DFT results

O2 adsorbed on a free monolayer of WS2, coverage 0.72 per nm², intact by r2SCAN+rVV10 -> shortest nonbonded O···S distance between adsorbate O and surface S 3.50 Å, largest O-O bond length change, adsorbed minus free molecule 0.001 Å